Simulation summary

the initial complex formed between In(CH3)3 and SiH2 in the gas phase en route to the insertion product In(SiH2CH3)(CH3)2 (singlet state) was studied in ωB97X-D3(BJ), where its In-C distance (bond that the reaction breaks) equals 2.19 Å, its In-C Mayer bond order (bond that the reaction breaks) equals 0.87, its In-Si distance (bond that the reaction forms) equals 4.60 Å, its In-Si Mayer bond order (bond that the reaction forms) equals 0.05, its Si-C distance (bond that the reaction forms) equals 2.50 Å and its Si-C Mayer bond order (bond that the reaction forms) equals 0.32. the product complex of the gas-phase ligand exchange InCp + Al(CH3)3 → In(CH3) + Al(CH3)2Cp (singlet state) was studied in ωB97X-D3(BJ), where its In-C distance (bond that the reaction breaks) equals 3.32 Å, its In-C Mayer bond order (bond that the reaction breaks) equals 0.04, its Al-C distance (bond that the reaction breaks) equals 2.09 Å, its Al-C Mayer bond order (bond that the reaction breaks) equals 0.77, its In-C distance (bond that the reaction forms) equals 2.61 Å and its In-C Mayer bond order (bond that the reaction forms) equals 0.32. Within PBE0-D3(BJ), gaseous InMe2Br is found to have a In-C distance (centre to ligand) of 2.137 Å, a In-Br distance (centre to ligand) of 2.512 Å, an intrinsic atomic orbital charge on the central In of 0.95 e and a Bader charge on the central In of 1.28 e. the gas-phase In(CH3)3 + AlCl3 ligand-exchange product complex before dissociation into In(CH3)2Cl and Al(CH3)Cl2 (singlet state) was studied in ωB97X-D3(BJ), where its In-C distance (bond that the reaction breaks) equals 4.54 Å, its In-C Mayer bond order (bond that the reaction breaks) equals 0.00, its Al-Cl distance (bond that the reaction breaks) equals 2.25 Å, its Al-Cl Mayer bond order (bond that the reaction breaks) equals 0.74, its In-Cl distance (bond that the reaction forms) equals 2.59 Å and its In-Cl Mayer bond order (bond that the reaction forms) equals 0.41. Within ωB97X-D3(BJ), gaseous InMeCl (name: chloro(methyl)indium) is found to have a In-C distance of 2.192 Å, a In-Cl distance of 2.366 Å and a C-In-Cl angle of 112 degrees. Within ωB97X-D3(BJ), gaseous In(iPr)2⁺ (singlet, cation of: diisopropylindium) is found to have a In-C distance (center to ligand) of 2.117 Å and a C-In-C angle of 179 degrees. gaseous InMe(OEt) (name: ethoxo(methyl)indium) was studied in ωB97X-D3(BJ), where its In-C distance (center to ligand) equals 2.183 Å, its In-O distance equals 2.009 Å and its C-In-O angle equals 110 degrees. Within ωB97X-D3(BJ), a ligand-exchange intermediate for In(CH3)3(g) + Al(CH3)2Cl(g) → In(CH3)2Cl(g) + Al(CH3)3(g) (spin multiplicity 1, containing both the breaking and the forming bonds) is found to have a In-C distance (bond that the reaction breaks) of 2.40 Å, a In-C Mayer bond order (bond that the reaction breaks) of 0.43, a Al-Cl distance (bond that the reaction breaks) of 2.29 Å, a Al-Cl Mayer bond order (bond that the reaction breaks) of 0.66, a In-Cl distance (bond that the reaction forms) of 2.55 Å and a In-Cl Mayer bond order (bond that the reaction forms) of 0.42. the gas-phase In(CH3)3 + Zn(C2H5)2 ligand-exchange product complex before dissociation into In(C2H5)(CH3)2 and Zn(C2H5)(CH3) (singlet state) was studied in ωB97X-D3(BJ), where its In-C distance (bond that the reaction breaks) equals 2.76 Å, its In-C Mayer bond order (bond that the reaction breaks) equals 0.11, its Zn-C distance (bond that the reaction breaks) equals 2.91 Å, its Zn-C Mayer bond order (bond that the reaction breaks) equals 0.06, its In-C distance (bond that the reaction forms) equals 2.19 Å and its In-C Mayer bond order (bond that the reaction forms) equals 0.92. a ligand-exchange intermediate for In(CH3)3(g) + Al(C2H5)3(g) → In(C2H5)(CH3)2(g) + Al(C2H5)2(CH3)(g) (spin multiplicity 1, containing both the breaking and the forming bonds) was studied in ωB97X-D3(BJ), where its In-C distance (bond that the reaction breaks) equals 2.38 Å, its In-C Mayer bond order (bond that the reaction breaks) equals 0.43, its Al-C distance (bond that the reaction breaks) equals 2.16 Å, its Al-C Mayer bond order (bond that the reaction breaks) equals 0.64, its In-C distance (bond that the reaction forms) equals 2.38 Å and its In-C Mayer bond order (bond that the reaction forms) equals 0.38. gaseous InMe2(NMe3)⁺ (singlet, cation of: dimethyl(trimethylamine)indium) was studied in ωB97X-D3(BJ), where its In-C distance (center to ligand) equals 2.101 Å, its In-N distance equals 2.292 Å, its C-In-C angle equals 153 degrees and its C-In-N angle equals 103 degrees. gaseous InMe2(SMe) (name: (methanethiolato)dimethylindium) was studied in ωB97X-D3(BJ), where its In-C distance (center to ligand) equals 2.139 Å, its In-S distance equals 2.379 Å, its C-In-C angle equals 131 degrees, its smallest C-In-S angle equals 114 degrees and its largest C-In-S angle equals 115 degrees.